{"compound": "the second transition state in the aqueous cleavage of the Si-N bond of SiF3-NHSiH3 (a cluster model of silicon nitride) by H3PO4", "system": "1 further explicit water, etchant at 1 mol/L, associative path; at this point: H transfer", "method": "ωB97M-V/SMD//B3LYP-D4", "Wiberg bond order (WBO) of the silicon–nitrogen bond to the leaving group": 0.65, "intrinsic atomic orbital (IAO) charge on the Si center [e]": 1.99, "IAO charge q(N) of the leaving atom [e]": -1.10}
{"compound": "cubic trinickel silicide (Ni₃Si)", "space_group": "Pm3̄m, #221", "system": "Pt diffusion via vacancies, on Ni's site, paired with a vacancy of Ni", "method": "DFT (r2SCAN)", "q_Bader(Pt) at the transition state [e]": -1.02, "local magnetic moment on Pt in the transition state [Bohr magnetons]": 0.03, "saddle-point relaxation volume [Å^3]": 5.1, "d_min(Pt-Ni) at the TS [angstrom]": 2.50, "d_min(Pt-Si) at the TS [angstrom]": 2.50}